First-principles data

formula	space group	case	theory	remark	result	measured
actinium lutetium telluride AcLuTe3	Cmcm	-	GGA-PBEsol	-	GH 25.20 GPa; Young's modulus (Voigt–Reuss–Hill average) 64.96 GPa; Poisson's ratio νH in the Hill approximation 0.289; vL (polycrystal) 3.276 km/s; transverse elastic wave velocity in the polycrystal 1.784 km/s; elastic-constant Debye temperature TD 184.9 K	-
Pt-Al compound PtAl	Pmmn	-	r²SCAN	-	lowest optical phonon frequency at Γ (imaginary shown as negative) 45.65 cm^-1	-
SrCd2PbTeSe3	Pm	-	GGA-PBEsol	-	cell volume per atom 30.9 A^3/atom	-
ZnInGaTe3S	P1	-	r2SCAN+D3(BJ)	-	cell volume per atom 29.2 A^3/atom	-
ordered Sr0.5Ca0.5AlSiO4F	C2	-1.5% biaxial strain in the (010) plane	GW (G₀W₀@r2SCAN)	-	computed band-gap energy 8.34 eV	-
Ta6O	C2/m	+2.4% biaxial strain in the (001) plane, other dimensions held	GGA-PBEsol	without LO-TO splitting	highest optical phonon frequency at Γ 607 cm^-1	-
cobalt nickel germanide Co2NiGe2	R3m	-1.6% uniaxial strain along [11-20]	GGA-PBEsol	-	lowest optical phonon frequency at Γ (imaginary shown as negative) 130.0 cm^-1	-
B1 GaN	-	+1.5% biaxial strain in the (110) plane	r2SCAN+D4	-	computed direct band gap 3.059 eV	unstrained GaN (P63mc): band gap 3.5 eV (bulk)
Au-Ga-Sn compound AuGaSn	F-43m	-	GGA-PBEsol	-	stiffness matrix element C44 12.58 GPa; polarization-averaged intraband plasma energy 6.956 eV; directionally averaged resistivity–mean free path product 11.57 10⁻¹⁶ Ω m²; Poisson's ratio νH in the Hill approximation 0.424; vL (polycrystal) 3.168 km/s; transverse elastic wave velocity in the polycrystal 1.153 km/s	-
BiAsSe	C2/m	at 1 GPa	rVV10	-	lowest optical phonon frequency at Γ (imaginary shown as negative) -35.05 cm^-1	-
RbK5P2	P3m1	-1.5% biaxial strain in the (0001) plane	HSE	-	out-of-plane strain ε⊥ for the (0001) orientation 0.596 %	-
lithium hafnium oxide Li2HfO3	Cmmm	-	r²SCAN	-	lowest optical phonon frequency at Γ (imaginary shown as negative) 216.7 cm^-1	-
Ti2NbAl3	Cmmm	-	r²SCAN	-	E_form -0.44 eV atom⁻¹	-
LaThSe4Cl4	C2	-	r2SCAN+D3(BJ)	-	E_form -1.86 eV atom⁻¹	-
chalcopyrite ZnSiP2	I-42d	+1.5% biaxial strain in the (001) plane	GGA-PBEsol	-	E(ε) − E(0) 3.303 meV atom⁻¹; direction-averaged in-plane stress σip (positive for tension) 2.013 GPa	-
Li3NbSeTe3	R3m	-	r2SCAN+D3(BJ)	-	electron effective mass m* 0.85 m_0	-